DFT results

| crystal | case | theory | median energy of optical transitions [eV] |
|---|---|---|---|
| CaIrO3-type MgSiO3 | at 4.5 GPa | LAK | 15.02 |